DFT results

Within r2SCAN meta-GGA, La3YCo2 in C2/m is found to have a Bader partial charge averaged over La sites of 0.76 e, a Bader partial charge averaged over Y sites of 1.21 e and a Bader partial charge averaged over Co sites of -1.75 e.

Au1 Pt2 Sr6 in P-31m, trigonal was studied in r2SCAN meta-GGA (remark: metallic, and in good metals electrons carry most of the heat), where its bulk-to-shear modulus ratio equals 2.24, its longitudinal elastic wave velocity (vl) equals 2.90 km/s, its transverse sound velocity equals 1.53 km/s, its Debye sound velocity vD equals 1.71 km/s, its T_Debye equals 151 K and its theoretical minimum κL equals 0.29 W/m·K.